Computed values

With DD-RSH-CAM+SOC, we obtain for F7PbSb (No. 2) a computed bandgap of 7.81 eV.
With r2SCAN meta-GGA, we obtain for C2W2Zr (No. 71) a crystal density of 11.96 g/cm3, an average nearest-neighbor distance of 2.146 Å, a lattice constant a of 3.138 Å, a b lattice parameter of 4.167 Å, a cell length c of 10.25 Å and a mean distance d_avg of the 4 nearest atoms from the W site of 2.119 Å.
Calculations on Ba2ZrGeO6 (P4/mmm) with rigid-ion Morse (force field) yield a Voigt–Reuss–Hill shear modulus of 101.9 GPa, a polycrystalline Young's modulus (Hill) of 258.1 GPa, a C11 of 343.7 GPa, a C12 of 103.4 GPa, a C13 of 113.3 GPa and a C33 of 311.3 GPa.
Calculations on Cd3Pb3S2Se4 (No. 156) with SevenNet-0 (machine-learned potential) (remark: without LO-TO splitting) yield an ω_max(Γ) of 232 1/cm.
With rev-vdW-DF2, we obtain for NbSe2Te2W (No. 156) (-0.5% equibiaxial strain in (0001)) a strain energy per atom of 0.677 meV/atom and a mean in-plane stress σ_∥ (positive = tensile) of -0.825 GPa.
With r2SCAN meta-GGA, we obtain for LaNi2O4 (No. 88) a mean atomic volume of 11.6 Å3/atom.
With r2SCAN meta-GGA, we obtain for Co3Fe2In (No. 12) a net magnetic moment μ of 1.77 μB per atom.
Calculations on Co8Ga2InTi2Zn3 (No. 139) with r2SCAN+rVV10 (remark: doubtful: it includes the strain energy of another functional's geometry) yield a ΔH_f of -0.16 eV per atom.